DFT results

Calculations on AgGaTeS in Pna21 with r²SCAN yield a formation energy of -0.47 eV atom⁻¹. Calculations on NaMgBi in P4/nmm with r2SCAN+rVV10 yield a formation energy of -0.52 eV atom⁻¹. With r²SCAN, we obtain for TiNb2Mo3Ga2 in C2 a formation energy of -0.25 eV atom⁻¹. With r2SCAN+rVV10, we obtain for Li3W2O7 in Cmc21 a formation energy of -2.35 eV atom⁻¹. Calculations on PbNd3Sn3TaO14 in C2/c with r²SCAN yield a formation energy of -2.71 eV atom⁻¹. Calculations on BeZr6Cl12 in P-1 with r²SCAN yield a formation energy of -1.89 eV atom⁻¹. With r2SCAN+U, we obtain for Ni2P2O7 in Fdd2 a formation energy of -2.07 eV atom⁻¹. With r²SCAN, we obtain for IrPS in P213 a formation energy of -0.87 eV atom⁻¹.